Calculations on BN (110) [F-43m] grown on AgInTe2 (110) [I-42d] with r2SCAN+rVV10 yield a work of separation W_sep of 0.26 J/m², a minimum atom–atom distance between film and substrate of 2.88 Å and an interface dipole of 0.40 eV.

Calculations on F-43m SiGe(110) on I-42d AgGaS2(101) with r2SCAN+rVV10 yield a work of separation W_sep of 1.23 J/m², a minimum atom–atom distance between film and substrate of 2.24 Å and an interface dipole of 0.07 eV.

Calculations on Ta2N (10-10) [P-31m] grown on Sb (0001) [R-3m] with r2SCAN+rVV10 yield a work of separation W_sep of 1.90 J/m², a minimum atom–atom distance between film and substrate of 2.73 Å and a work function difference (Ta2N minus Sb) of -0.03 eV.

Calculations on Cu2CdGeSe4 (103) [I-42m] grown on HfSiO4 (101) [I4_1/amd] with r2SCAN+rVV10 yield a work of separation W_sep of 1.11 J/m², a minimum atom–atom distance between film and substrate of 2.00 Å and an interface dipole of 1.10 eV.